tin molybdenum oxide (SnMo5O8) (P21/c, No. 14) / DFT-HSE06 / ΔHf: -1.63 eV/atom
silicon monosulfide (SiS) (Cmcm, No. 63) / DFT-HSE06 / ΔHf: -0.48 eV/atom
Th2HgPb5 (Pbam) / DFT-r2SCAN / ΔHf: -0.34 eV/atom
PrOS (Cmce, No. 64) / DFT-r2SCAN / ΔHf: -2.77 eV/atom